Relaxed structures from a DFT study of interstitial H in amorphous In-Si oxide (In:Si = 5:1)

They can include metastable forms and reference structures, such as a clean host or a free molecule. Learned potentials proposed many of the starting structures, and made any amorphous part.

A periodic cell (HIn50O95Si10, charge +1), relaxed in r2SCAN:
156
Lattice="12.6622 0 0 0 12.6622 0 0 0 12.6622" pbc="T T T"
O 0.482 2.759 0.02
Si 11.65 6.532 0.002
O 8.15 2.353 0.057
O 0.03 5.308 0.121
Si 11.519 2.505 0.158
O 11.16 0.923 0.312
O 5.161 9.415 0.285
O 1.674 9.865 0.272
O 4.891 12.12 0.312
O 1.309 12.656 0.508
O 11.594 10.645 0.644
O 5.731 2.586 0.711
In 6.901 11.332 0.716
O 9 11.877 0.685
In 3.997 3.925 0.835
O 5.682 5.355 0.815
O 3.068 1.993 1.023
In 3.454 10.673 0.955
O 9.185 9.027 1.293
Si 7.204 2.187 1.387
O 2.347 5.125 1.378
Si 2.648 6.732 1.484
O 10.959 6.81 1.461
In 0.167 9.011 1.516
O 11.197 3.291 1.569
H 8.433 9.497 1.725
O 6.893 0.643 1.792
In 4.69 0.896 1.936
In 0.527 4.221 1.894
In 8.878 7.017 1.902
In 10.784 12.271 1.886
O 1.412 7.405 2.333
In 5.472 8.446 2.272
In 1.499 0.901 2.368
O 7.681 3.322 2.43
O 6.906 10.095 2.393
O 3.905 6.933 2.542
O 3.783 9.667 2.707
O 3.13 12.252 2.712
In 6.291 4.963 2.812
O 6.977 6.947 2.77
O 4.433 4.193 2.868
O 12.331 0.223 3.143
O 9.449 1.291 3.076
In 9.799 3.349 3.198
O 1.51 2.838 3.284
O 9.534 5.378 3.363
O 12.039 8.992 3.403
O 9.52 11.486 3.393
O 12.57 5.186 3.628
In 11.46 6.87 3.686
O 5.048 1.729 3.775
O 9.54 7.805 3.949
Si 8.914 0.187 4.131
In 10.231 9.734 4.29
In 3.574 3.143 4.38
In 2.748 6.984 4.368
In 6.842 10.561 4.406
In 3.346 10.757 4.386
O 5.612 8.829 4.513
O 7.372 12.616 4.52
O 7.106 4.738 4.708
O 11.046 2.882 4.95
In 0.498 3.746 5.025
In 8.495 6.277 5.05
In 11.774 0.492 5.145
O 2.422 4.924 5.127
O 2.325 8.91 5.171
O 5.097 11.378 5.426
O 8.529 10.035 5.529
O 11.541 10.972 5.461
O 1.87 11.792 5.514
O 9.707 0.367 5.574
In 5.593 0.867 5.558
O 0.815 1.566 5.649
O 4.532 6.718 5.601
O 11.873 7.714 5.737
In 0.443 9.638 5.742
O 3.394 1.425 5.798
Si 5.567 7.938 5.853
O 4.927 3.822 6.031
Si 6.552 3.969 6.034
O 7.146 2.444 6.101
Si 2.057 0.611 6.194
O 7.113 7.451 6.173
O 10.106 5.837 6.415
In 10.613 3.365 6.95
In 9.338 11.357 6.925
O 12.601 4.181 6.993
In 3.679 5.25 6.975
Si 10.907 7.159 6.956
O 7.152 4.912 7.168
O 5.131 8.796 7.184
O 2.317 6.801 7.437
O 9.911 8.361 7.446
O 5.972 0.359 7.57
In 5.363 10.999 7.633
O 1.816 0.599 7.819
O 11.639 1.586 7.79
In 7.877 8.503 7.782
O 0.844 9.604 7.798
In 2.936 8.712 7.94
O 7.578 10.531 7.972
O 3.336 10.736 8.028
In 7.578 1.771 8.06
O 2.441 3.888 8.1
O 10.9 10.969 8.215
O 11.825 7.031 8.318
O 8.871 0.205 8.442
In 0.775 2.475 8.398
In 0.786 5.682 8.366
O 9.314 3.143 8.516
O 4.696 5.268 8.971
In 11.669 9.21 9.017
In 1.658 11.478 9.029
In 10.982 0.158 9.159
O 6.272 2.922 9.236
In 6.875 5.016 9.158
O 8.836 5.677 9.51
In 3.848 3.275 9.57
O 12.379 4.223 9.629
O 7.264 8.006 9.667
O 5.661 10.815 9.819
In 7.845 11.458 9.864
In 10.317 4.356 10.103
O 3.517 8.391 10.055
O 1.826 2.533 10.248
O 0.14 12.576 10.164
O 1.585 6.284 10.302
O 0.581 9.856 10.358
In 3.743 6.332 10.618
O 10.185 8.968 10.564
O 9.843 11.939 10.75
In 8.97 7.301 10.764
O 2.756 12.04 10.833
In 4.815 12.376 10.831
O 4.405 1.751 10.913
O 7.071 0.441 11.007
In 5.785 8.982 10.971
In 1.143 4.365 11.249
In 6.424 2.466 11.3
O 6.807 4.579 11.259
In 1.668 8.328 11.312
O 5.615 6.888 11.377
O 10.601 2.816 11.5
O 3.396 4.384 11.459
O 10.604 6.119 11.505
O 7.605 10.209 11.632
In 2.244 1.264 11.817
In 0.372 11.357 11.891
In 9.23 0.809 11.977
Si 6.542 5.862 12.229
In 9.749 10.188 12.213
O 12.477 7.911 12.38
O 7.939 6.639 12.589
O 2.931 7.259 12.65

A periodic cell (HIn50O95Si10, charge +1), relaxed in HSE06:
156
Lattice="12.6622 0 0 0 12.6622 0 0 0 12.6622" pbc="T T T"
O 0.453 2.797 0.031
O 8.123 2.336 0.06
O 0.041 5.33 0.127
Si 11.492 2.552 0.169
O 11.117 0.976 0.327
O 5.18 9.386 0.307
O 1.695 9.87 0.293
O 4.9 12.092 0.321
O 1.239 0.055 0.451
O 11.598 10.643 0.608
O 5.716 2.565 0.712
In 6.919 11.345 0.738
O 9.011 11.88 0.683
In 3.995 3.923 0.832
O 5.688 5.331 0.801
O 3.067 1.988 1.002
In 3.496 10.62 0.972
O 9.149 9.011 1.247
Si 7.186 2.178 1.394
O 2.359 5.128 1.39
O 10.915 6.779 1.431
Si 2.666 6.734 1.478
In 0.176 9.002 1.513
O 11.181 3.332 1.579
H 8.427 9.492 1.705
O 6.878 0.638 1.812
In 10.808 12.265 1.846
In 4.675 0.885 1.924
In 0.532 4.229 1.889
In 8.852 7.014 1.883
In 1.51 0.913 2.312
O 1.451 7.429 2.317
In 5.502 8.458 2.306
O 7.665 3.31 2.433
O 6.925 10.123 2.411
O 3.926 6.938 2.53
O 6.959 6.94 2.734
O 3.847 9.694 2.746
O 3.108 12.238 2.66
In 6.29 4.96 2.801
O 4.448 4.165 2.859
O 12.397 0.12 3.078
O 9.488 1.296 3.1
In 9.781 3.362 3.204
O 1.484 2.824 3.284
O 9.498 5.395 3.346
O 11.978 8.895 3.343
O 9.62 11.486 3.398
O 12.605 5.217 3.604
In 11.388 6.815 3.644
O 4.991 1.687 3.776
O 9.494 7.797 3.945
Si 9.033 0.179 4.166
In 2.78 6.968 4.342
In 10.23 9.691 4.277
In 3.552 3.163 4.373
In 6.862 10.595 4.416
In 3.318 10.795 4.381
O 5.677 8.838 4.538
O 7.499 12.622 4.612
O 7.087 4.761 4.706
O 10.977 3.091 4.949
In 0.431 3.752 5.009
In 11.993 0.127 5.088
O 2.415 4.943 5.116
In 8.478 6.282 5.063
O 2.325 8.898 5.097
O 11.641 10.769 5.441
O 5.096 11.402 5.394
In 5.603 0.877 5.54
O 8.557 10.068 5.521
O 1.859 11.881 5.475
O 9.921 0.305 5.562
O 4.528 6.752 5.622
O 0.721 1.548 5.67
O 11.837 7.64 5.727
O 3.352 1.513 5.807
In 0.453 9.394 5.784
Si 5.575 7.96 5.877
O 4.903 3.858 6.006
Si 6.523 3.991 6.026
O 7.106 2.464 6.101
Si 2.037 0.679 6.198
O 7.112 7.462 6.22
O 10.033 5.869 6.453
In 9.302 11.377 6.937
In 10.625 3.304 6.955
O 12.614 4.175 7.001
In 3.66 5.26 6.975
Si 10.87 7.156 6.973
O 7.105 4.924 7.169
O 5.119 8.825 7.193
O 5.965 0.357 7.536
O 2.318 6.815 7.461
O 9.913 8.384 7.467
In 5.347 11.014 7.633
O 1.814 0.63 7.819
In 7.885 8.514 7.811
O 0.856 9.559 7.814
O 11.634 1.661 7.961
In 7.565 1.782 8.045
In 2.956 8.704 8.013
O 7.564 10.537 7.98
O 3.324 10.733 8.021
O 2.448 3.904 8.122
O 10.895 10.983 8.186
O 11.817 7.044 8.312
O 8.849 0.217 8.421
In 0.782 2.519 8.417
In 0.774 5.701 8.368
O 9.287 3.168 8.487
O 4.695 5.257 8.984
In 11.669 9.234 9.023
In 1.677 11.501 9.021
In 10.981 0.142 9.168
O 6.285 2.901 9.244
In 6.878 4.972 9.155
O 8.811 5.665 9.543
In 3.832 3.298 9.592
O 12.377 4.268 9.639
O 7.307 8.068 9.706
O 5.644 10.821 9.827
In 7.818 11.481 9.864
In 10.315 4.354 10.078
O 3.519 8.382 10.078
O 0.136 12.498 10.146
O 1.81 2.557 10.267
O 1.601 6.285 10.301
O 0.601 9.82 10.363
In 3.757 6.33 10.626
O 10.189 8.975 10.569
O 9.808 11.972 10.737
In 8.986 7.295 10.768
O 2.766 12.063 10.818
O 4.399 1.756 10.895
In 4.819 12.379 10.854
O 7.045 0.445 11.006
In 5.821 8.994 11
O 6.779 4.564 11.249
In 6.411 2.46 11.303
In 1.131 4.387 11.254
In 1.663 8.302 11.323
O 5.629 6.89 11.37
O 10.577 2.861 11.514
O 3.386 4.393 11.47
O 10.628 6.13 11.472
O 7.595 10.257 11.643
In 2.242 1.27 11.795
In 0.409 11.324 11.881
In 9.223 0.818 11.99
Si 6.54 5.85 12.217
In 9.742 10.198 12.2
O 12.477 7.91 12.396
O 7.945 6.608 12.572
O 2.938 7.251 12.642
Si 11.643 6.532 12.656

A periodic cell (HIn50O95Si10, charge +1), relaxed in r2SCAN:
156
Lattice="12.6622 0 0 0 12.6622 0 0 0 12.6622" pbc="T T T"
O 8.164 2.379 0.045
O 7.938 6.181 0.036
Si 11.685 6.521 0.023
O 0.526 2.72 0.05
O 0.069 5.29 0.129
O 2.971 7.288 0.052
H 4.171 8.453 0.106
Si 11.557 2.502 0.176
O 4.834 9.185 0.211
O 11.215 0.913 0.321
O 9.181 8.447 0.279
O 1.664 9.821 0.265
O 4.921 12.025 0.392
O 11.598 10.634 0.634
O 1.461 12.531 0.577
O 5.739 2.579 0.744
O 9.083 11.856 0.664
In 7.028 11.4 0.786
In 3.968 3.9 0.874
O 5.532 5.372 0.87
O 3.086 1.96 1.04
In 3.26 10.866 1.068
Si 7.235 2.227 1.389
O 2.353 5.139 1.419
Si 2.644 6.738 1.548
O 11.046 6.779 1.505
In 0.145 8.981 1.502
O 11.224 3.293 1.581
O 6.957 0.675 1.802
In 8.87 7.082 1.795
In 0.525 4.254 1.929
In 10.833 12.257 1.89
In 4.745 0.899 1.965
In 1.521 0.949 2.395
O 7.696 3.365 2.432
O 1.39 7.406 2.356
In 5.432 8.461 2.414
O 6.739 10.14 2.384
O 3.883 6.954 2.627
O 3.725 9.707 2.707
In 6.282 4.986 2.822
O 6.987 6.978 2.794
O 3.153 12.315 2.801
O 4.43 4.187 2.911
O 12.353 0.265 3.143
O 9.473 1.332 3.083
In 9.814 3.398 3.216
O 1.531 2.869 3.305
O 9.553 5.432 3.367
O 12.031 9.034 3.385
O 9.522 11.513 3.369
O 12.573 5.196 3.665
In 11.438 6.88 3.661
O 5.079 1.74 3.796
O 9.511 7.908 3.799
Si 8.929 0.217 4.12
In 10.256 9.782 4.318
In 3.593 3.142 4.426
In 6.859 10.589 4.4
In 3.372 10.759 4.436
In 2.748 6.971 4.468
O 7.383 12.647 4.497
O 5.612 8.853 4.581
O 7.099 4.807 4.728
O 11.057 2.897 4.97
In 0.51 3.762 5.05
In 8.462 6.399 4.963
In 11.774 0.535 5.148
O 2.437 4.927 5.176
O 2.356 8.916 5.22
O 11.59 11.016 5.423
O 5.121 11.395 5.44
O 8.544 10.098 5.51
O 1.884 11.797 5.537
O 9.712 0.378 5.571
In 5.63 0.887 5.569
O 0.831 1.579 5.661
O 4.577 6.727 5.659
O 11.907 7.717 5.676
In 0.465 9.672 5.725
O 3.409 1.425 5.824
Si 5.596 7.96 5.929
O 7.187 2.495 6.096
O 4.945 3.825 6.055
Si 6.569 4.016 6.052
Si 2.065 0.618 6.215
O 7.159 7.527 6.239
O 10.074 5.897 6.356
Si 10.931 7.181 6.893
In 9.317 11.385 6.948
In 10.61 3.415 6.962
O 12.603 4.21 7.007
In 3.708 5.25 7.019
O 7.124 4.953 7.21
O 5.11 8.813 7.238
O 9.97 8.437 7.318
O 2.327 6.807 7.437
O 6.034 0.352 7.551
In 5.369 11.006 7.631
O 1.806 0.608 7.838
O 11.633 1.634 7.81
O 0.843 9.6 7.783
In 8.004 8.459 7.922
In 2.936 8.724 7.939
In 7.601 1.809 8.047
O 7.61 10.496 8.008
O 3.327 10.752 8.027
O 2.451 3.892 8.127
O 10.964 11.049 8.145
O 11.821 7.032 8.264
In 0.777 2.501 8.408
In 0.787 5.706 8.376
O 8.87 0.238 8.458
O 9.308 3.223 8.529
O 4.7 5.263 8.994
In 11.662 9.244 8.959
In 1.658 11.485 9.041
In 10.998 0.186 9.16
O 6.263 2.891 9.229
In 6.889 5 9.206
In 3.859 3.263 9.598
O 12.385 4.248 9.644
O 8.771 5.714 9.719
O 7.285 7.99 9.753
O 5.627 10.84 9.788
In 7.818 11.491 9.868
O 3.551 8.382 10.074
In 10.318 4.411 10.152
O 0.144 12.589 10.207
O 1.823 2.52 10.259
O 1.615 6.301 10.313
O 10.087 9.044 10.32
O 0.596 9.861 10.339
In 3.78 6.315 10.629
O 9.829 11.973 10.734
O 4.383 1.714 10.942
In 5.799 8.994 10.894
O 2.75 12.021 10.866
In 4.814 12.332 10.917
O 7.056 0.424 11.069
In 8.959 7.359 11.063
In 1.155 4.361 11.25
In 6.399 2.415 11.303
O 6.499 4.505 11.253
In 1.668 8.315 11.294
O 10.641 2.814 11.516
O 3.368 4.379 11.481
O 10.661 6.111 11.518
O 5.635 6.91 11.457
O 7.456 10.296 11.659
In 2.236 1.252 11.829
In 0.394 11.336 11.898
In 9.275 0.841 11.99
In 9.78 10.193 12.096
Si 6.451 5.761 12.282
O 12.501 7.896 12.358

A periodic cell (HIn50O95Si10, charge +1), relaxed in HSE06:
156
Lattice="12.6622 0 0 0 12.6622 0 0 0 12.6622" pbc="T T T"
O 8.139 2.351 0.049
O 7.943 6.179 0.02
Si 11.674 6.521 0.014
O 2.99 7.293 0.044
O 0.503 2.75 0.07
O 0.067 5.303 0.134
H 4.199 8.442 0.109
Si 11.536 2.545 0.193
O 4.852 9.177 0.22
O 11.182 0.959 0.334
O 9.144 8.464 0.264
O 1.68 9.83 0.288
O 4.923 12.019 0.394
O 1.434 12.571 0.524
O 11.604 10.635 0.598
O 5.73 2.56 0.746
O 9.087 11.857 0.657
O 5.546 5.347 0.849
In 7.035 11.403 0.805
In 3.969 3.906 0.868
O 3.088 1.969 1.025
In 3.296 10.835 1.079
Si 7.22 2.212 1.397
O 2.362 5.146 1.417
Si 2.659 6.745 1.537
O 10.985 6.745 1.47
In 0.155 8.974 1.502
O 11.214 3.321 1.602
O 6.94 0.666 1.824
In 8.837 7.093 1.774
In 10.849 12.249 1.85
In 0.532 4.259 1.925
In 4.729 0.899 1.956
In 1.528 0.962 2.341
O 1.423 7.429 2.333
O 7.683 3.351 2.433
In 5.45 8.478 2.447
O 6.752 10.165 2.409
O 3.9 6.96 2.612
O 6.958 6.976 2.745
O 3.774 9.735 2.737
In 6.285 4.985 2.804
O 3.133 12.308 2.754
O 4.444 4.167 2.899
O 12.418 0.151 3.082
O 9.504 1.333 3.101
In 9.797 3.404 3.228
O 1.501 2.852 3.308
O 11.956 8.925 3.324
O 9.518 5.439 3.362
O 9.609 11.508 3.371
O 12.614 5.23 3.642
In 11.361 6.818 3.619
O 5.03 1.707 3.8
O 9.449 7.888 3.798
Si 9.04 0.207 4.153
In 10.236 9.728 4.293
In 3.573 3.166 4.417
In 2.78 6.947 4.438
In 6.868 10.623 4.416
In 3.334 10.793 4.436
O 5.658 8.865 4.602
O 7.502 12.652 4.591
O 7.075 4.823 4.723
O 10.986 3.099 4.978
In 0.436 3.764 5.037
In 8.447 6.387 4.987
In 11.992 0.162 5.098
O 2.35 8.893 5.141
O 2.428 4.941 5.167
O 11.674 10.794 5.403
O 5.11 11.417 5.413
O 8.562 10.123 5.501
O 1.867 11.883 5.503
O 9.922 0.313 5.552
In 5.639 0.899 5.554
O 0.736 1.558 5.683
O 4.567 6.755 5.679
O 11.855 7.636 5.665
O 3.365 1.511 5.829
In 0.457 9.403 5.76
Si 5.595 7.978 5.947
O 4.921 3.858 6.034
Si 6.54 4.034 6.045
O 7.147 2.511 6.103
Si 2.045 0.683 6.22
O 7.15 7.533 6.271
O 9.993 5.923 6.402
Si 10.884 7.172 6.916
In 10.62 3.356 6.98
O 12.617 4.198 7.021
In 3.689 5.256 7.024
In 9.296 11.397 6.953
O 7.083 4.966 7.205
O 5.1 8.84 7.244
O 9.966 8.452 7.348
O 6.014 0.354 7.524
O 2.33 6.814 7.472
In 5.345 11.024 7.631
O 1.807 0.64 7.84
O 0.848 9.531 7.79
In 7.998 8.481 7.926
O 11.628 1.705 7.981
In 7.588 1.815 8.039
In 2.95 8.713 8.013
O 7.6 10.512 8.01
O 3.306 10.744 8.013
O 10.964 11.061 8.116
O 2.46 3.901 8.154
O 11.811 7.035 8.258
O 8.853 0.246 8.428
In 0.784 2.541 8.436
In 0.773 5.721 8.383
O 9.282 3.246 8.515
O 4.704 5.253 9.001
In 11.676 9.265 8.963
In 1.688 11.516 9.046
In 10.997 0.168 9.168
O 6.281 2.88 9.237
In 6.907 4.96 9.197
In 3.848 3.287 9.62
O 12.386 4.292 9.662
O 8.755 5.712 9.739
O 7.335 8.065 9.78
O 5.611 10.846 9.789
In 7.795 11.513 9.863
In 10.315 4.418 10.139
O 3.562 8.376 10.092
O 0.141 12.521 10.191
O 1.809 2.543 10.286
O 1.631 6.308 10.318
O 10.139 9.057 10.346
O 0.642 9.839 10.338
In 3.795 6.314 10.625
O 9.795 12.004 10.722
O 2.778 12.053 10.843
O 4.384 1.731 10.929
In 5.827 9.01 10.913
In 4.832 12.348 10.928
O 7.023 0.436 11.045
In 8.976 7.367 11.056
O 6.501 4.5 11.242
In 6.392 2.42 11.308
In 1.149 4.383 11.259
In 1.671 8.296 11.31
O 5.65 6.912 11.442
O 10.619 2.86 11.539
O 3.363 4.394 11.487
O 10.681 6.132 11.481
O 7.443 10.342 11.665
In 2.249 1.26 11.813
In 0.424 11.309 11.888
In 9.277 0.849 12.001
In 9.774 10.2 12.089
Si 6.459 5.759 12.265
O 12.506 7.892 12.381

A periodic cell (HIn50O95Si10, charge +1), relaxed in r2SCAN:
156
Lattice="12.6622 0 0 0 12.6622 0 0 0 12.6622" pbc="T T T"
O 0.443 2.781 0.008
Si 11.709 6.542 0.049
O 8.117 2.319 0.105
Si 11.48 2.504 0.133
O 7.951 6.171 0.058
O 2.845 7.234 0.125
O 0.178 5.384 0.163
O 1.707 9.899 0.24
O 11.118 0.929 0.298
O 9.246 8.432 0.27
O 5.189 9.382 0.312
O 4.882 12.078 0.302
O 1.263 0.05 0.519
O 11.598 10.674 0.578
In 6.938 11.191 0.734
O 9.022 11.787 0.655
O 5.705 2.533 0.789
In 3.998 3.892 0.889
O 5.609 5.3 0.965
In 3.506 10.605 0.956
O 3.061 1.999 1.082
Si 7.178 2.07 1.424
O 11.165 3.309 1.537
O 11.064 6.724 1.539
In 0.18 9.112 1.456
O 2.385 5.073 1.595
Si 2.542 6.71 1.622
O 6.874 0.52 1.774
In 8.93 7.1 1.808
In 4.683 0.82 1.939
In 0.491 4.192 1.898
In 10.79 12.253 1.863
In 5.459 8.422 2.35
In 1.503 0.89 2.401
O 1.248 7.378 2.386
O 6.802 10.093 2.452
O 7.639 3.088 2.573
O 3.779 6.896 2.733
O 3.724 9.593 2.721
O 3.128 12.214 2.721
In 6.701 4.944 2.771
O 7.01 7.04 2.764
H 4.21 5.286 3.026
O 12.326 0.241 3.135
O 9.51 1.267 3.055
O 4.584 4.371 3.059
O 9.06 5.289 3.145
In 9.811 3.357 3.186
O 1.535 2.846 3.315
O 12.081 9.178 3.344
O 9.521 11.471 3.367
O 12.373 5.091 3.618
In 11.777 7.041 3.581
O 4.999 1.793 3.737
O 9.704 7.782 3.814
Si 8.92 0.177 4.1
In 10.26 9.751 4.317
In 6.845 10.572 4.425
In 3.379 10.752 4.386
In 3.549 3.148 4.456
O 7.365 12.652 4.474
O 5.606 8.826 4.605
In 2.777 7.034 4.652
O 7.024 4.886 4.812
O 11.018 2.88 4.948
In 0.479 3.757 5.026
In 8.51 6.401 4.96
In 11.731 0.548 5.122
O 2.419 4.937 5.157
O 2.354 8.982 5.238
O 11.552 11.028 5.45
O 5.101 11.413 5.415
In 5.626 0.907 5.522
O 8.552 10.072 5.485
O 1.866 11.784 5.519
O 9.681 0.364 5.559
O 0.809 1.567 5.635
O 4.619 6.706 5.728
O 12.004 7.748 5.654
O 3.393 1.4 5.791
In 0.5 9.799 5.775
Si 5.641 7.954 5.961
O 7.145 2.52 6.101
O 4.892 3.8 6.091
Si 6.515 4.037 6.094
Si 2.042 0.612 6.193
O 10.139 5.882 6.29
O 7.208 7.533 6.264
Si 10.981 7.184 6.83
In 10.603 3.408 6.948
In 9.33 11.353 6.925
O 12.602 4.199 6.984
In 3.73 5.257 7.078
O 9.985 8.413 7.247
O 7.032 4.962 7.277
O 5.122 8.81 7.26
O 2.327 6.839 7.358
O 6.023 0.35 7.518
In 5.377 10.998 7.62
O 1.8 0.616 7.814
O 11.624 1.638 7.785
O 0.866 9.626 7.817
In 8.053 8.415 7.994
In 2.966 8.728 7.995
O 7.621 10.453 7.986
O 3.337 10.761 8.042
In 7.571 1.815 8.055
O 2.433 3.922 8.14
O 10.956 11.028 8.149
O 11.847 7.031 8.219
In 0.805 5.701 8.348
O 8.856 0.231 8.414
In 0.766 2.492 8.412
O 9.291 3.225 8.499
In 11.669 9.23 8.959
In 1.642 11.495 9.022
In 10.969 0.191 9.132
O 4.658 5.296 9.074
O 6.244 2.915 9.252
In 6.856 5.051 9.265
In 3.849 3.296 9.631
O 12.377 4.248 9.616
O 8.778 5.708 9.725
O 7.222 7.884 9.772
O 5.632 10.828 9.788
In 7.819 11.487 9.82
In 10.313 4.403 10.127
O 3.533 8.388 10.123
O 0.129 12.613 10.136
O 1.827 2.548 10.258
O 1.607 6.309 10.29
O 10.049 8.997 10.255
O 0.571 9.863 10.358
In 3.751 6.339 10.748
O 9.833 11.962 10.705
O 2.708 12.053 10.847
In 4.777 12.344 10.843
O 7.079 0.454 10.985
O 4.372 1.731 10.957
In 5.804 8.981 10.98
In 8.971 7.328 11.085
In 1.118 4.382 11.235
In 6.395 2.412 11.323
O 6.48 4.504 11.298
In 1.655 8.328 11.326
O 10.572 2.82 11.476
O 3.341 4.386 11.548
O 10.701 6.089 11.542
O 5.597 6.9 11.575
O 7.553 10.263 11.561
In 2.237 1.292 11.842
In 0.406 11.402 11.855
In 9.184 0.769 11.99
In 9.788 10.185 12.045
Si 6.457 5.753 12.337
O 12.465 7.953 12.38

A periodic cell (HIn50O95Si10, charge +1), relaxed in HSE06:
156
Lattice="12.6622 0 0 0 12.6622 0 0 0 12.6622" pbc="T T T"
O 0.416 2.809 0.03
O 7.953 6.158 0.043
Si 11.7 6.543 0.046
O 8.091 2.298 0.098
O 2.856 7.225 0.115
Si 11.454 2.546 0.154
O 0.169 5.392 0.167
O 11.072 0.976 0.319
O 9.219 8.433 0.266
O 5.199 9.36 0.323
O 1.727 9.897 0.254
O 4.878 12.058 0.315
O 1.223 0.085 0.48
O 11.609 10.681 0.544
O 9.031 11.783 0.662
O 5.685 2.515 0.781
In 6.949 11.204 0.753
In 3.993 3.893 0.879
O 5.618 5.275 0.948
In 3.531 10.571 0.965
O 3.059 1.998 1.063
Si 7.156 2.067 1.421
In 0.182 9.108 1.437
O 11.037 6.708 1.525
O 11.154 3.339 1.565
O 2.384 5.074 1.586
Si 2.541 6.71 1.61
O 6.855 0.521 1.783
In 8.915 7.089 1.792
In 10.806 12.244 1.833
In 4.667 0.816 1.933
In 0.486 4.211 1.903
In 1.507 0.905 2.358
O 1.256 7.393 2.352
In 5.481 8.434 2.36
O 6.81 10.113 2.462
O 7.621 3.093 2.554
O 3.775 6.899 2.721
O 6.995 7.033 2.722
O 3.778 9.618 2.742
O 3.107 12.216 2.697
In 6.694 4.947 2.766
O 4.574 4.367 3.045
H 4.203 5.278 3.005
O 12.353 0.206 3.084
O 9.512 1.278 3.076
O 9.037 5.286 3.148
In 9.79 3.359 3.197
O 1.516 2.842 3.319
O 12.022 9.141 3.274
O 9.582 11.482 3.371
O 12.425 5.138 3.621
In 11.739 7.043 3.562
O 4.964 1.775 3.737
O 9.674 7.778 3.804
Si 8.965 0.173 4.116
In 10.263 9.733 4.309
In 6.851 10.582 4.431
In 3.363 10.772 4.381
In 3.536 3.161 4.453
O 7.417 12.646 4.512
In 2.803 7.025 4.632
O 5.646 8.821 4.614
O 7.011 4.899 4.808
O 10.997 2.957 4.946
In 0.446 3.759 5.018
In 8.512 6.393 4.963
In 11.805 0.39 5.064
O 2.417 4.951 5.159
O 2.338 8.967 5.178
O 11.612 10.953 5.418
O 5.099 11.415 5.392
In 5.623 0.903 5.502
O 8.57 10.099 5.476
O 1.877 11.796 5.523
O 9.768 0.339 5.557
O 0.755 1.533 5.643
O 11.955 7.805 5.64
O 3.361 1.433 5.783
O 4.608 6.728 5.751
In 0.519 9.722 5.814
Si 5.647 7.96 5.971
O 7.112 2.53 6.096
O 4.872 3.824 6.073
Si 6.492 4.049 6.085
Si 2.029 0.625 6.193
O 10.124 5.942 6.285
O 7.21 7.53 6.278
Si 10.96 7.227 6.834
In 9.31 11.356 6.94
In 10.633 3.341 6.955
O 12.615 4.181 6.988
In 3.718 5.256 7.088
O 6.989 4.97 7.273
O 9.97 8.436 7.302
O 5.135 8.825 7.264
O 2.34 6.839 7.411
O 6.025 0.342 7.481
In 5.371 11.009 7.625
O 1.805 0.627 7.813
O 0.886 9.627 7.84
O 11.632 1.667 7.905
In 7.58 1.807 8.023
In 8.029 8.43 7.992
O 7.615 10.465 7.996
In 2.99 8.714 8.053
O 3.346 10.743 8.051
O 10.953 11.028 8.13
O 2.436 3.918 8.157
O 11.867 7.064 8.191
O 8.849 0.23 8.406
In 0.779 2.509 8.425
In 0.792 5.71 8.356
O 9.287 3.247 8.466
In 11.683 9.249 8.978
In 1.666 11.501 9.014
In 10.973 0.162 9.145
O 4.663 5.255 9.083
O 6.305 2.877 9.259
In 6.879 4.972 9.259
O 12.372 4.284 9.623
In 3.817 3.309 9.657
O 8.758 5.695 9.749
O 7.279 7.962 9.807
O 5.626 10.829 9.8
In 7.803 11.496 9.831
In 10.31 4.408 10.116
O 3.539 8.367 10.137
O 0.13 12.54 10.123
O 1.801 2.559 10.281
O 1.62 6.298 10.296
O 10.104 9.005 10.301
O 0.607 9.828 10.367
In 3.766 6.326 10.743
O 9.806 11.983 10.706
O 2.723 12.072 10.836
O 4.372 1.733 10.927
In 4.786 12.341 10.865
O 7.047 0.436 11.003
In 5.837 8.985 11.008
In 8.984 7.332 11.082
In 1.098 4.393 11.245
In 6.388 2.397 11.319
O 6.471 4.483 11.292
In 1.66 8.298 11.335
O 10.556 2.872 11.501
O 10.707 6.102 11.525
O 3.328 4.387 11.553
O 5.613 6.886 11.553
O 7.548 10.297 11.583
In 2.238 1.29 11.828
In 0.445 11.372 11.845
In 9.172 0.763 12.009
In 9.784 10.182 12.053
Si 6.463 5.738 12.322
O 12.468 7.947 12.386
